Simulation summary

gaseous NbI, name: niobium monoiodide
functional: ωB97M-V//ωB97X-D3(BJ)
remark: not checked against measurements
vertical IE: 7.11 eV
adiabatic IE: 7.07 eV

gaseous GeFCl3, name: trichlorofluorogermane
functional: B2GP-PLYP-D3(BJ)//ωB97X-D3(BJ)
vertical IE: 12.14 eV